Calculated properties

CdSrAs2O7 in P-1 by DFT (r2SCAN) -> elastic constant C45 -0.7 GPa, elastic constant C46 -1.6 GPa, elastic constant C56 -2.4 GPa
tetragonal indium(II) telluride in I4/mcm by r2SCAN+rVV10 -> onset of interband transitions 1.10 eV, fraction of incident sunlight absorbed by an opaque specimen 58 %, T_vis of a 10 nm film 26 %, bandwidth of hyperbolic dispersion 0.00 eV, average interband dielectric loss factor ε″ over the 800–2500 nm band 1.2
KFr2I3 in P-3m1 by r2SCAN + SOC -> spin splitting of the valence band 0.00 meV, valence-band linear Rashba/Dresselhaus spin-splitting coefficient 0.00 eV Å, CB spin splitting 0.00 meV, spin-splitting coefficient αCB 0.00 eV Å
Na2RbSi17 in Fd-3m by DFT (r2SCAN) -> DOS at the Fermi level 0.26 per eV per atom